DFT results

Task: estimate the RPBE result for Al_Sn in hafnium nickel tin half-Heusler (substituted fraction x = 1/8) (remark: doubtful: it includes the strain energy of another functional's geometry).
Answer: ΔE_sub 0.47 eV